DFT results

formula & functional & separation work [J m-2] & shortest interatomic distance across the interface [angstrom] & interface dipole barrier [eV] \\
\hline
trigonal Si$_{3}$N$_{4}$ (10$\bar{1}$0) on LaTaO$_{4}$ (100) & r2SCAN+rVV10 & 2.64 & 1.63 & 2.18 \\